Q: What does PBEsol, at 300 K with vibrations give for Hf₄Zr₄N (P3m1)?
A: The atomic volume at 300 K with phonon contributions (PBEsol) is 20.20 Å³ per atom.

Task: estimate the r2SCAN result for Mg₂Cd₂Ta₂O₉ (P-3c1).
Answer: magnetic moment 0.00 μ_B/atom

Task: estimate the r2SCAN+rVV10 result for iodine trifluoride (Cmcm).
Answer: volume 16.8 Å³ per atom

Task: estimate the r2SCAN result for OsSeS (Pmn2₁) (remark: without LO-TO splitting).
Answer: maximum zone-center phonon frequency (no LO-TO splitting) 431 1/cm

Task: estimate the PBEsol against the same mixture result for PdHgPb (F-43m) (compare: mixture).
Answer: PBEsol decomposition energy ΔE_decomp (compound minus competing-phase mixture) 26 meV per atom

Q: What does HSE06 give for CdZnGe₂O₆ (R3)?
A: The magnetic moment is 0.00 μ_B/atom.

Task: estimate the r2SCAN result for Ba₁₆Re₆O₃₇ (C2/m).
Answer: minimum energy separation to the next conduction band for states near the CBM 0.20 eV, smallest separation ΔE_min to the next band for near-edge hole states 0.10 eV, energy separation between the CBM and the opposite-spin conduction band edge 0.00 eV, depth of the highest opposite-spin valence state below the valence band maximum 0.00 eV and max(⟨m_e*⟩, ⟨m_h*⟩) 1.58 m_0

Q: What does r2SCAN give for lithium cesium molybdate (F-43m)?
A: The E_form is -2.25 eV atom⁻¹.